DFT results

[rev-vdW-DF2] the reaction WH2Cp2* + H* → WHCp2* + H2* on W(110) (remark: this method missed its lab check; an adsorbate's ring lies on the surface, and has nearly left its metal; the barrier may be far too high, as the path may not begin at the reactant's lowest pose): activation energy relative to the separately adsorbed reactants = 1.85 eV
[HSE06] wurtzite GaN (space group No. 186), Ca_Ga-B_Ga, net spin 2 μB at charge +1 and 1 μB at charge 0 (remark: the same atoms are lower as another defect): (+/0) CTL above the VBM = 0.05 eV, donor ionization energy (+/0) = 3.16 eV